α-quartz SiO2(0001) with 9.7 geminal silanols per nm², etch step (*O)2SiF2 + ClF3(g) → (*O)SiF3 + *OClF2 (ClF3 breaking the Si-O back bond), 1.44 nm² cell by rev-vdW-DF2//r2SCAN+rVV10 (remark: r2SCAN+rVV10 missed its lab check on barriers; a lower path may exist) → intrinsic activation barrier (referenced to the adsorbed reactants) 1.43 eV, transition-state energy relative to the separated reactants 0.83 eV, E_a,rev 0.37 eV, ΔE‡_overall (maximum of E_j − E_i with state j after state i) 1.43 eV
added Ir atom in a-LaAlO₃, total charge -1, E_F halfway between the band edges, sample mean over cells with the metal at each cell's lowest-energy site by r²SCAN (remark: not checked against measurements; a learned potential made the glass) → solution energy relative to bulk Ir 3.64 eV, insertion energy relative to an isolated Ir atom -3.47 eV
interfacial Cu in the Ir(111)/two-layer graphene coincidence supercell, 1 solute per 0.83 nm², 13:16 surface-cell coincidence, twist 13.9°, graphene strain -0.5% and -0.5% by rev-vdW-DF2 (remark: the same calculation in r2SCAN missed its lab check; an idealized interface, with no sites tried inside the graphene) → segregation-induced change in the ideal work of separation per solute atom left on the graphene side (Rice-Wang, negative = embrittling) 3.03 eV
monoclinic HfO2 [P21/c], Ca on Hf's site next to a vacancy of O, on the O site with 3 Hf neighbours at a mean 2.08 Å, net spin 1 μB at charge -1 and 0 μB at charge -2, in a metastable form at charge -2 by HSE06 (remark: such values missed their lab check) → Franck–Condon energy E_FC in final charge state -1, from the ground-state geometry of initial charge state -2 0.94 eV, mean number of phonons emitted (Huang–Rhys factor) on relaxing in charge state -1 from the charge -2 geometry 27, ħΩ (charge -1, -1/-2 configuration coordinate) 28 meV, Franck–Condon energy E_FC in final charge state -2, from the ground-state geometry of initial charge state -1 0.87 eV, mean number of phonons emitted (Huang–Rhys factor) on relaxing in charge state -2 from the charge -1 geometry 25, ħΩ (charge -2, -1/-2 configuration coordinate) 27 meV
fivefold site of ScF₃(100), ligand transfer F* + Si(CH3)3(NMe2) → NMe2* + SiF(CH3)3, which hands NMe2 to a top Sc atom (originally bonded to 5 F), periodic surface cell, 1.62 nm² in area by r2SCAN+rVV10 (remark: this method missed its lab check on barriers) → ΔE‡ relative to the adsorbed state 1.88 eV, transition-state energy relative to the separated reactants 0.10 eV, energy barrier of the back reaction from the adsorbed products 0.63 eV
(Be, Ge)-codoped AlN in the rocksalt structure (25% and 25% of cation sites, respectively), σ = 0, single SQS configuration, Al₂₄Be₁₂Ge₁₂N₄₈ by r2SCAN+rVV10 (remark: not checked against measurements) → a-axis lattice parameter 4.048 angstrom
pristine Mo(110), Cl atom (bonded to Si) of intact adsorbed SiMeCl3, θ = 0.89 nm⁻² by r2SCAN ΔSCF on r2SCAN+rVV10 geometries (remark: its lab check passed, but had no case like this; at best metastable, as a reacted form is lower; the hole is probably overscreened in this small cell; a charge-transfer final state, so the main line may lie higher) → Cl 2p3/2 core-level binding energy relative to E_F (calibrated against one experimental peak) 200.92 eV
In₀.₅Ga₀.₅As(110) (clean surface), Cl atom (bonded to As and In of the surface) of reacted ClF3 (split into Cl (on As and In), F (on Ga), F (on In) and F (on Ga and In)), θ = 0.69 nm⁻² by PBEsol ΔSCF on r2SCAN+rVV10 geometries (remark: not checked against measurements; the alloy is an ordered stand-in; other products may be lower) → chlorine 2p3/2 core-electron binding energy shift (ΔCEBE) from Cl bonded to 3 F in gaseous ClF₃ -8.88 eV
added Hf atom in a-W₄N, relaxed from the largest voids, site-averaged by RPBE on r2SCAN geometries (remark: the same calculation in r2SCAN missed its lab check; a learned potential made the glass; the glass settled further at some sites; single hops understate the barrier to diffusion) → migration barrier of the lowest-energy single hop, relative to its starting site 2.93 eV, transition-state solution energy for the easiest hop, relative to bulk hafnium 2.91 eV
GaAs (space group F-43m) doped with Hf to 1.4×10²¹ cm⁻³ (6.25% substitution of Ga), neutral dopants in a periodic supercell, undoped r2SCAN lattice parameters, without SOC by HSE06 on r2SCAN geometries (remark: not checked against measurements) → Ω_cell × rms electron–dopant matrix element M_kk′ for k and k′ 1.11 Å⁻¹ apart at 0.41 eV from the band edge 73 eV Å³
pristine Cu(111), O atom (bonded to C and Hf, and to Cu of the surface; one of 2 alike) of intact adsorbed Hf(OtBu)4, θ = 0.67 nm⁻² by r2SCAN ΔSCF on r2SCAN+rVV10 geometries (remark: its lab check passed, but had no case like this) → O 1s core-level binding energy relative to E_F (calibrated against one experimental peak) 530.66 eV
the reaction SiHF3* → SiHF2* + F* on Si-terminated Mo5Si3(110) by RPBE//rev-vdW-DF2 (remark: the reactant is unbound in this method, so this means little) → energy barrier for the surface reaction from the adsorbed initial state 1.13 eV
amorphous Ga-Zn oxide (Ga:Zn = 1:1), O atom (neighbours Ga at 1.87 Å (which has 4 O), Ga at 1.89 Å (4 O), Ga at 1.91 Å (3 O); 2.98 Å from the defect) at an O vacancy (charge 0; the missing O was bonded to 1 Ga and 2 Zn; nearest metals Ga at 1.4 Å, Zn at 1.5 Å, Zn at 1.8 Å, Ga at 3.3 Å and Ga at 3.4 Å) by HSE06 ΔSCF on r2SCAN geometries (remark: not checked against measurements; a learned potential made the glass) → O 1s core-level binding energy shift relative to the O average in the defect-free film 0.49 eV
twin boundary on (336̄2) in WC-type WC by PBEsol + SOC + Landauer transport (remark: the same calculation in r2SCAN missed its lab check on pure metals' clean boundaries) → specific resistance 11.2 fΩ m², average reflection probability R 75.5 %, Landauer–Büttiker conductance per unit area 0.06762 ×10¹⁵ S/m²
atomic Cl adsorbate on the Si termination of NbSi₂(101̄2) after preadsorption of Nb to an areal density of 16.9 atoms/nm², slab area 1.53 × 10⁻¹⁴ cm² per cell by RPBE//rev-vdW-DF2 (remark: the same calculation in rev-vdW-DF2 missed its lab check on clean surfaces; the surface itself rearranges; the layer rearranges into a lower form than its reference; an adsorbed state may be short-lived; the layer is metastable) → E_ad (negative = bound) -4.59 eV, ΔE_ads relative to the clean surface (positive = weaker adsorption) -1.36 eV
Si0.5Ge0.5(100)-(2×1), with one H on each dimer atom, then modified (added HCl: 0.8 per nm²), recoil ejection of H from the surface, kick along the outward normal to the H atom, which has 1 H-Ge bond to the surface and lies 0.41 Å below the highest atom, 1.22 nm² cell at 0 K, one trajectory after a recoil of 3.327 eV by r2SCAN molecular dynamics → m(H) within the atomic spheres at t = 2.26 fs 0.00 Bohr magnetons, m(H) within the atomic spheres at t = 5.26 fs 0.00 Bohr magnetons, m(H) within the atomic spheres at t = 9.74 fs 0.33 Bohr magnetons, m(H) within the atomic spheres at t = 16.1 fs 0.36 Bohr magnetons